hexagonal sodium antimonide (+1% biaxial strain in the (0001) plane) was studied in rSCAN, where its electron band mass equals 0.10 m_e.
Within DFT-PBEsol, AlBNP (P3m1) (+1% uniaxial strain along [11-20], other dimensions held) (remark: doubtful) is found to have an electron band mass of 0.42 m_e.